Simulation summary

formula & space group & system & theory & remark & result \\
\hline
Ba2AlTaO6 (barium aluminum tantalate) & Fm-3m & under uniaxial strain of +1% in the [001] direction & PET-OMAD-S+D3(BJ) (machine-learned potential) & - & V/N 12.4 Å³/atom \\
Zn4InGaO7 & P63/mmc & under uniaxial strain of +1% in the [1-100] direction & GGA-PBEsol & doubtful & ⟨ε∞⟩ 4.811; static refractive index n(0) averaged over directions 2.193 \\
YScTe & P4/nmm & - & r²SCAN & - & length of lattice vector a 4.245 angstrom; cell parameter along the c axis 8.355 angstrom; crystal density 5.769 g cm⁻³; average nearest-neighbor distance ⟨dNN⟩ 3.051 angstrom \\
CrB4 (chromium tetraboride) & Immm & under uniaxial strain of +1.6% in the [100] direction & MVS & - & DOS within ~0.2 eV of EF 0.122 states/eV per atom \\
V3Nb3Pt2 & Pmm2 & - & r²SCAN & - & crystal density 10.94 g cm⁻³; average nearest-neighbor distance ⟨dNN⟩ 2.547 angstrom; length of lattice vector a 4.973 angstrom; unit-cell edge length b 5.037 angstrom; cell parameter along the c axis 4.980 angstrom; average distance from the V site to its 14 nearest neighbors 2.900 angstrom \\
GaAlN2 & R-3m & under 12 GPa & r²SCAN & - & relative volume variation -4.124 % \\
Cs2SnS2O8 & R-3m & - & r²SCAN & - & hole effective mass mh* harmonically averaged over directions 2.002 m_0 \\
Sc3InN4 & I4/mmm & under 3 GPa & PBEsol on HSE06 bands + SOC & - & electron mobility averaged over all directions at 300 K 432.0 cm2/V·s; mobility of electrons within the basal plane at T = 300 K 606.3 cm2/V·s; μe along c at 300 K 83.43 cm2/V·s; one-third of the trace of the hole mobility tensor at 300 K 163.5 cm2/V·s; hole mobility in the ab plane at 300 K 244.6 cm2/V·s; μh along c at 300 K 1.515 cm2/V·s \\